{"compound": "rhombohedral Sc3FeO6", "space_group": "R-3", "method": "GGA-PBEsol", "remark": "not the ground state", "formation energy from the elements [eV atom⁻¹]": -3.01}
{"compound": "cubic Ba6ZrO8", "space_group": "Fm-3m", "method": "r2SCAN meta-GGA", "formation energy from the elements [eV atom⁻¹]": -3.04}
{"compound": "tetragonal K2GeI4", "space_group": "I4/mmm", "method": "WC", "remark": "doubtful: it includes the strain energy of another functional's geometry", "formation energy from the elements [eV atom⁻¹]": -1.11}
{"compound": "monoclinic La3YAu4Sn4", "space_group": "C2/m", "method": "BEEF-vdW", "formation energy from the elements [eV atom⁻¹]": -0.78}